First-principles data

Calculations on a Cl atom (in Cl4W; bonded to W, and to Si of the surface) of reacted WCl5 (split into Cl4W (on Ni and Si) and Cl (on Si)) on bare, unpassivated NiSi(010) (space group No. 62, Pnma setting, b shortest) (coverage 0.89 per nm²) with r2SCAN ΔSCF on r2SCAN+rVV10 geometries (remark: its lab check passed, but had no case like this; the thin slab distorts; the surface is metastable, as it has a lower form; other products may be lower) yield a core-level Cl 2p3/2 binding energy (from the Fermi level, calibrated to one measured line) of 199.11 eV. Calculations on a Cl atom (bonded to P; one of 3 alike) of intact adsorbed POCl3 on clean Cu(111) (coverage 1.14 per nm²) with RPBE ΔSCF on r2SCAN+rVV10 geometries (remark: its lab check passed, but had no case like this; at best metastable, as a reacted form is lower) yield a core-level Cl 2p3/2 binding energy (from the Fermi level, calibrated to one measured line) of 200.32 eV. With RPBE ΔSCF on r2SCAN+rVV10 geometries, we obtain for a Cl atom (bonded to 3 Co of the surface; one of 4 alike) of reacted SnCl4 (split into Sn (on Co) and 4 × Cl (on Co)) on bare Co(0001) (coverage 1.19 per nm²) (remark: its lab check passed, but had no case like this; other products may be lower) a core-level Cl 2p3/2 binding energy (from the Fermi level, calibrated to one measured line) of 198.68 eV. Calculations on a Cl atom (in a molecule with no bond to the surface; bonded to Hf; one of 2 alike) of intact adsorbed HfCp2Cl2 on (101) face of alpha-cristobalite SiO2 carrying 4.9 hydroxyls per square nanometre as single silanols (coverage 0.61 per nm²) with r2SCAN ΔSCF on r2SCAN+rVV10 geometries (remark: its lab check passed, but had no case like this) yield a core-level Cl 2p3/2 binding energy (from the vacuum level of the adsorbate-free surface, calibrated to one measured line) of 204.27 eV. With r2SCAN ΔSCF on r2SCAN+rVV10 geometries, we obtain for a Cl atom (in Cl4Si2; bonded to Si; one of 2 alike) of reacted Si2Cl6 (split into Cl4Si2 (on Al and N) and 2 × Cl (on Al)) on clean (10-10) surface of AlN (coverage 1.08 per nm²) (remark: its lab check passed, but had no case like this; other products may be lower) a core-level Cl 2p3/2 binding energy (from the vacuum level of the adsorbate-free surface, calibrated to one measured line) of 205.02 eV. Calculations on a Cl atom (bonded to Mo, and to Ir of the surface; one of 2 alike) of intact adsorbed MoCl5 on (111) surface of iridium with 25% of its fcc hollows occupied by oxygen in a 2×2 superstructure (coverage 0.98 per nm²) with PBEsol ΔSCF on r2SCAN+rVV10 geometries (remark: its lab check passed, but had no case like this; may be in another magnetic state; at best metastable, as a reacted form is lower; a bond of the surface opens) yield a core-level Cl 2p3/2 binding energy (from the Fermi level, calibrated to one measured line) of 197.89 eV. Calculations on a Cl atom (bonded to Al of the surface; one of 2 alike) of reacted WOCl4 (split into Cl2OW (on Al and O) and 2 × Cl (on Al)) on clean α-Al2O3(0001) slab (coverage 0.73 per nm²) with PBEsol ΔSCF on r2SCAN+rVV10 geometries (remark: its lab check passed, but had no case like this; other products may be lower) yield a core-level Cl 2p3/2 binding energy (from the vacuum level of the adsorbate-free surface, calibrated to one measured line) of 203.04 eV. Calculations on a Cl atom (bonded to Mo) of intact adsorbed MoO2Cl2 on bare hexagonal La2O3(0001) (coverage 0.83 per nm²) with r2SCAN ΔSCF on r2SCAN+rVV10 geometries (remark: its lab check passed, but had no case like this; a little less sure, as it converged slowly) yield a core-level Cl 2p3/2 binding energy (from the vacuum level of the adsorbate-free surface, calibrated to one measured line) of 202.93 eV. With r2SCAN ΔSCF on r2SCAN+rVV10 geometries, we obtain for a Cl atom (in Cl2W; bonded to W) of reacted WCl6 (split into Cl2W (on Mo) and 4 × Cl (on Mo)) on bare Mo(110) (coverage 0.89 per nm²) (remark: its lab check passed, but had no case like this; other products may be lower) a core-level Cl 2p3/2 binding energy (from the Fermi level, calibrated to one measured line) of 198.43 eV. With r2SCAN ΔSCF on r2SCAN+rVV10 geometries, we obtain for a Cl atom (in Cl3Si; bonded to Si; Cl-Si 2.05 Å) of the adsorbed product of the step Si2Cl6 → SiCl3* + SiCl3* (SiCl3 = trichlorosilyl) on Ru(0001), with a quarter layer of O in hcp hollows (2×2) (coverage 0.99 per nm²) (remark: its lab check passed, but had no case like this; the product may have lower forms) a core-level Cl 2p3/2 binding energy (from the Fermi level, calibrated to one measured line) of 199.37 eV. With PBEsol ΔSCF on r2SCAN+rVV10 geometries, we obtain for a Cl atom (in Cl3Si; bonded to Si; one of 3 alike) of reacted SiCl4 (split into Cl3Si (on O) and Cl (on Hf)) on F/a-HfO2 at 6.7 F atoms nm⁻² (coverage 0.84 per nm²) (remark: its lab check passed, but had no case like this; one small patch, and a learned potential made the glass; the surface is metastable, as it has a lower form; other products may be lower) a core-level Cl 2p3/2 binding energy (from the vacuum level of the adsorbate-free surface, calibrated to one measured line) of 205.60 eV. With HSE06 ΔSCF on r2SCAN+rVV10 geometries, we obtain for a Cl atom (bonded to Hf; one of 2 alike) of intact adsorbed HfCl4 on pristine (10-10) facet of β-phase Si3N4 (coverage 0.76 per nm²) (remark: its lab check passed, but had no case like this; partly dissociated, with a bond stretched by over 18%; at best metastable, as a reacted form is lower) a core-level Cl 2p3/2 binding energy (from the vacuum level of the adsorbate-free surface, calibrated to one measured line) of 205.12 eV. With PBEsol ΔSCF on r2SCAN+rVV10 geometries, we obtain for a Cl atom (bonded to Si, and to Zr of the surface; one of 2 alike) of intact adsorbed SiCl4 on ZrO2(-111) (monoclinic, hydroxylated, bridging OH at 4.5 nm⁻²) (coverage 0.75 per nm²) (remark: its lab check passed, but had no case like this; partly dissociated, with a bond stretched by over 18%; a bond of the surface opens) a core-level Cl 2p3/2 binding energy (from the vacuum level of the adsorbate-free surface, calibrated to one measured line) of 203.31 eV. Calculations on a Cl atom (in Cl3Hf; bonded to Hf) of reacted HfCl4 (split into Cl3Hf (on In and O) and Cl (on In)) on bare bixbyite In2O3(111) (coverage 0.56 per nm²) with HSE06 ΔSCF on r2SCAN+rVV10 geometries (remark: its lab check passed, but had no case like this; other products may be lower) yield a core-level Cl 2p3/2 binding energy (from the vacuum level of the adsorbate-free surface, calibrated to one measured line) of 203.63 eV. Calculations on a Cl atom (in Cl5Si2; bonded to Si; one of 5 alike) of reacted Si2Cl6 (split into Cl5Si2 (on P) and Cl (on In)) on clean (110) surface of InP (coverage 0.68 per nm²) with PBEsol ΔSCF on r2SCAN+rVV10 geometries (remark: its lab check passed, but had no case like this; other products may be lower) yield a core-level Cl 2p3/2 binding energy (from the vacuum level of the adsorbate-free surface, calibrated to one measured line) of 204.81 eV. With PBEsol ΔSCF on r2SCAN+rVV10 geometries, we obtain for a Cl atom (bonded to Ga of the surface) of reacted SiHCl3 (split into Cl2HSi (on Ga and N) and Cl (on Ga)) on clean (10-10) surface of GaN (coverage 1.01 per nm²) (remark: its lab check passed, but had no case like this; other products may be lower) a core-level Cl 2p3/2 binding energy (from the vacuum level of the adsorbate-free surface, calibrated to one measured line) of 203.57 eV.